Computed values

We ran DFT (r2SCAN) on La2MgAg (P4/mmm) and found that its CIE L* is 80, its a* value is 0.00, its CIELAB yellow-blue coordinate b* is 4 and its CIELAB chroma is 4.
We ran hybrid DFT (HSE06) on ordered Na<sub>0.75</sub>Li<sub>0.25</sub>Br (Cmmm, orthorhombic) and found that its theoretical bandgap is 5.61 eV.
We ran DFT (r2SCAN) on ordered Ba<sub>0.5</sub>Ca<sub>0.5</sub>Pd (R-3m, rhombohedral) and found that its volume-normalized absorption cross section of a small nanosphere in water (400–700 nm) is 26 μm²/μm³ and its volume-normalized absorption cross section of a small nanosphere in water (700–1350 nm) is 6.4 μm²/μm³.
We ran DFT (r2SCAN) on Cs<sub>2</sub>TiO(P<sub>2</sub>O<sub>7</sub>) (P2<sub>1</sub>2<sub>1</sub>2<sub>1</sub>, orthorhombic) and found that its valence-band separation E<sub>v1</sub> − E<sub>v2</sub> is 0.00 eV.
When SrTiSiO<sub>5</sub> (C2/c, monoclinic) is calculated with DFT (r2SCAN), the electron effective mass is 2.20 m₀.
We ran hybrid DFT (HSE06) on ErICl2 (C2/m) (remark: 4f levels left out) and found that its theoretical bandgap is 4.51 eV.
We ran DFT (r2SCAN) on Hf<sub>2</sub>PdCu<sub>3</sub>Al<sub>2</sub> (P3m1, trigonal) and found that its NN Cu–Al separation is 2.50 Å, its NN Pd–Al separation is 2.57 Å and its NN Hf–Cu separation is 2.65 Å.
When AgAlTeS (I2<sub>1</sub>2<sub>1</sub>2<sub>1</sub>, orthorhombic) is calculated with r²SCAN+rVV10 shifted to the HSE06 gap, the n<sub>a</sub>(589 nm) is 2.71, the n (E ∥ b, λ = 589 nm) is 2.76 and the c-axis refractive index at 589 nm is 2.76.
When MgRuIrSi (F-43m, cubic) is calculated with DFT (r2SCAN), the volume is 13.2 Å^3/atom.
When MgNiCo<sub>5</sub>O<sub>12</sub> (P1, triclinic) is calculated with r²SCAN+U+rVV10, the Weiss temperature θ<sub>W</sub> is -80 K.
When KGe<sub>3</sub>SbO<sub>9</sub> (P-6c2, hexagonal) is calculated with DFT (r2SCAN), the NN Ge–O separation is 1.74 Å, the NN Sb–O separation is 1.97 Å and the NN K–O separation is 2.88 Å.
We ran r²SCAN+rVV10 on BaLaPt<sub>2</sub>Sb<sub>2</sub> (P-3m1, trigonal) and found that its imaginary dielectric function ε<sub>2</sub> (interband only) at 3 eV is 8.4 and its imaginary dielectric function ε<sub>2</sub> (interband only) at 5 eV is 7.8.
When Cu<sub>3</sub>MnO<sub>6</sub> (P2<sub>1</sub>/c, monoclinic) is calculated with r²SCAN+U, the bulk-to-shear modulus ratio is 2.28, the longitudinal acoustic velocity is 6.48 km/s, the transverse sound velocity is 3.41 km/s, the average speed of sound is 3.81 km/s, the Debye temperature is 534 K and the glass limit of κ<sub>lat</sub> is 1.6 W m-1 K-1.
We ran hybrid DFT (HSE06) on C<sub>11</sub>H<sub>15</sub>ClN<sub>4</sub>O (P-1, triclinic) and found that its theoretical minimum direct band gap is 4.05 eV and its theoretical SOC-corrected band gap is 4.05 eV.
We ran DFT (r2SCAN) on LaIrIn<sub>4</sub> (Cmcm, orthorhombic) and found that its density of states at the Fermi level is 0.34 per eV per atom.
We ran DFT (r2SCAN) on Sc3Fe (Cmcm) and found that its V<sub>zz</sub> at the Fe nucleus is -1.17 ×10²¹ V/m² and its EFG asymmetry (Fe) is 0.43.
When Mg<sub>6</sub>Pd<sub>3</sub>Ga (Cmc2<sub>1</sub>, orthorhombic) is calculated with DFT (r2SCAN), the ΔH<sub>f</sub> is -0.47 eV atom⁻¹.
When A-site-ordered spinel CuInCr<sub>4</sub>S<sub>8</sub> is calculated with DFT (r2SCAN), the stiffness matrix element C<sub>11</sub> is 135 GPa, the stiffness matrix element C<sub>12</sub> is 70.2 GPa and the stiffness matrix element C<sub>44</sub> is 48.0 GPa.
When Hf<sub>3</sub>Rh (P4/mmm, tetragonal) is calculated with DFT (r2SCAN), the imaginary dielectric function ε<sub>2</sub> (interband only) at 3 eV is 11 and the imaginary dielectric function ε<sub>2</sub> (interband only) at 5 eV is 10.
When K2Ru(OH)6 (P-1) is calculated with r²SCAN shifted to the HSE06 gap, the theoretical optical absorption onset relative to E<sub>g</sub> is 0.16 eV, the threshold energy for direct absorption of 10 per micrometer is 4.92 eV, the direct absorption coefficient at 589 nm is 0.00 per μm and the ideal solar cell efficiency η (thickness L = 0.5 μm, direct absorption) is 8.3 %.
We ran DFT (r2SCAN) on Sc<sub>6</sub>Ge<sub>2</sub>SbS<sub>3</sub> (C2/m, monoclinic) and found that its stiffness matrix element C<sub>44</sub> is 70.7 GPa, its stiffness matrix element C<sub>55</sub> is 46.7 GPa, its stiffness matrix element C<sub>66</sub> is 48.7 GPa, its stiffness matrix element C<sub>15</sub> is 8.8 GPa, its stiffness matrix element C<sub>25</sub> is -5.6 GPa and its stiffness matrix element C<sub>35</sub> is -8.3 GPa.
When PdGeTe<sub>3</sub> (C2/m, monoclinic) is calculated with r²SCAN with spin–orbit coupling, the valence-band spin-splitting energy is 0.00 meV, the spin-splitting coefficient α<sub>VB</sub> is 0.00 eV Å, the conduction-band spin splitting is 0.00 meV and the spin-splitting coefficient α<sub>CB</sub> is 0.00 eV Å.
We ran DFT (r2SCAN) on Ca<sub>3</sub>AlO (Pm-3m, cubic) (remark: metallic, and in good metals electrons carry most of the heat) and found that its κ<sub>e</sub> at 300 K (Wiedemann–Franz, PBEsol) is 18 W m-1 K-1, its bulk-to-shear modulus ratio is 1.71, its longitudinal acoustic velocity is 6.37 km/s, its transverse sound velocity is 3.65 km/s, its average speed of sound is 4.06 km/s, its Debye temperature is 428 K and its glass limit of κ<sub>lat</sub> is 0.96 W m-1 K-1.
We ran r²SCAN+rVV10 on lizardite-2H1 (Mg<sub>3</sub>Si<sub>2</sub>O<sub>5</sub>(OH)<sub>4</sub>) and found that its per-atom electron population of the occupied H(1s) states is 0.3, its occupied H 1s band center relative to the valence band maximum is -5.20 eV, its per-atom electron population of the occupied Si(3p) states is 0.9, its occupied Si 3p band center relative to the valence band maximum is -5.21 eV, its per-atom electron population of the occupied O(2p) states is 5.3 and its occupied O 2p band center relative to the valence band maximum is -2.80 eV.